Calculated properties

## L12 Pd3Fe in Pm-3m
BLYP results
magnetization M: 1.1 μ_B/atom
expt.: saturation moment per atom 1.1 μB (Cu3Au type, atomically ordered, low temperature)

## Hf4S5SeTe2 in P3m1
LDA results
remark: doubtful: it includes the strain energy of another functional's geometry
formation enthalpy: -1.2 eV/atom